Task: estimate the r2SCAN meta-GGA result for trigonal KAgBr2(10-10) (P-3m1) (film thickness 11.0 Å).
Answer: E_vac − E_CBM 2.97 eV

Q: What does GGA-PBEsol give for monoclinic LiSc2NbO6 (Pm)?
A: The mean bond length at the Sc site for 5-fold coordination is 2.080 Å.

Task: estimate the HSE06@PBE result for trigonal InGaAlP3(11-20) (P3m1) (film thickness 4.0 Å).
Answer: computed energy band gap 2.75 eV

Q: What does PET-MAD-S 1.6 (machine-learned potential) give for monoclinic ZrTa4C5 (C2/m)?
A: The V/N is 11.5 Å3/atom.

Task: estimate the GGA-PBE result for tetragonal LiGaS2(110) (I-42d) (film thickness 4.0 Å).
Answer: VBM depth below vacuum 6.46 eV

Task: estimate the DFT-LDA result for orthorhombic PbSiO4(100) (Pmn2_1) (film thickness 9.0 Å).
Answer: vacuum work function 7.08 eV

Task: estimate the r2SCAN meta-GGA result for S at the P position (site 1 of 3) in monoclinic ordered AlP0.5As0.5 (Pm) (S doping level: 8.33%).
Answer: unit-cell parameter a 6.823 Å, unit-cell edge length b 3.932 Å, unit-cell parameter c 9.644 Å, mean dopant-site bond length (CN = 4) 2.461 Å and volume change per atom -0.360 %

Task: estimate the PBE+D3 result for trigonal InGaAlN3 (P3m1).
Answer: computed energy band gap 0.77 eV

Task: estimate the GGA-PBEsol result for a (100) film of Ba2PdO3 (about 10 Å thick, with Pb for the outermost Ba).
Answer: density of states N(E) averaged over approximately E_F ± 0.2 eV 0.277 states/eV per atom

Task: estimate the GGA-PBE result for a thin film exposing the (100) face of SiO2 (thickness ≈ 8 Å).
Answer: unit-cell parameter a 2.690 Å, unit-cell edge length b 4.236 Å, mean nearest-neighbour distance 1.744 Å and thickness between the outermost atoms 8.154 Å

Q: What does r2SCAN+D3(BJ)-ATM give for hexagonal LuThAl6 (P-6m2)?
A: The V/N is 19.8 Å3/atom.

Q: What does HSE06@PBE give for orthorhombic HfSnO4(100) (Cmmm) (film thickness 10.3 Å)?
A: The E_vac − E_CBM is 5.87 eV.

Q: What does GGA-PBE give for a neutral Al-on-P antisite (next to 1 Al and 3 Ga) in GaAlP2 (R3m) (28-atom cell)?
A: The average outward breathing displacement of the defect's nearest neighbours is 0.121 Å and the greatest distance moved by any host atom is 0.187 Å.

Q: What does GGA-PBEsol give for C at the N position (site 1 of 3) in monoclinic HfZrNbN3 (C2) (substituted fraction x = 1/15) (remark: doubtful: it includes the strain energy of another functional's geometry)?
A: The substitutional energy is 1.90 eV.

Task: estimate the GGA-PBEsol result for a (101) film of Th2Al (about 11 Å thick, with Y for the outermost Th).
Answer: vacuum work function 3.22 eV

Q: What does DFT-LDA give for hexagonal ordered Hf0.5Zr0.5N (P-6m2)?
A: The density of states N(E) averaged over approximately E_F ± 0.4 eV is 0.265 states/eV per atom.